orthorhombic SrMg<sub>2</sub>UN<sub>4</sub> [Fmm2, No. 42] by r²SCAN => mass density 6.54 g/cc, formation energy with respect to competing phases 163 meV/atom, cohesive energy (E<sub>coh</sub>) 4.87 eV atom⁻¹
orthorhombic NaMgVO<sub>4</sub> [Pnma, No. 62] by r2SCAN+U => mass density 3.27 g/cc, formation energy with respect to competing phases 1 meV/atom
hexagonal Y<sub>3</sub>FeAl<sub>3</sub>Si<sub>2</sub> [P-62m, No. 189] by r²SCAN => mass density 4.44 g/cc, formation energy with respect to competing phases 6 meV/atom, cohesive energy (E<sub>coh</sub>) 4.78 eV atom⁻¹, Fermi-level density of states 0.17 per eV per atom
tetragonal Ba<sub>2</sub>SrSn<sub>2</sub>O<sub>7</sub> [I4/mmm, No. 139] by r²SCAN => mass density 6.52 g/cc, formation energy with respect to competing phases 15 meV/atom, cohesive energy (E<sub>coh</sub>) 5.23 eV atom⁻¹
orthorhombic Dy<sub>6</sub>Ni<sub>2</sub>Ga [Immm, No. 71] by r²SCAN => mass density 8.88 g/cc, formation energy with respect to competing phases 4 meV/atom, Fermi-level density of states 0.82 per eV per atom
trigonal potassium indium tungstate [P-3m1, No. 164] by r²SCAN => mass density 5.05 g/cc, formation energy with respect to competing phases 34 meV/atom, cohesive energy (E<sub>coh</sub>) 5.74 eV atom⁻¹
Ba2GeTe2S2 [P21/m] by r2SCAN+rVV10 => mass density 4.97 g/cc, formation energy with respect to competing phases -23 meV/atom, cohesive energy (E<sub>coh</sub>) 4.34 eV atom⁻¹
orthorhombic AgZn<sub>2</sub>InS<sub>4</sub> [Pmn2<sub>1</sub>, No. 31] by r²SCAN => mass density 4.56 g/cc, formation energy with respect to competing phases 14 meV/atom, cohesive energy (E<sub>coh</sub>) 3.25 eV atom⁻¹